First-principles data

According to PET-OMat-S (machine-learned potential), MnPtO3 (space group R3c) has a stiffness matrix element C44 of 78.90 GPa, a Hill-averaged Poisson ratio of 0.345, a polycrystalline longitudinal sound velocity of 5.270 km/s, a polycrystalline shear wave velocity of 2.563 km/s and a θD^el of 379.7 K.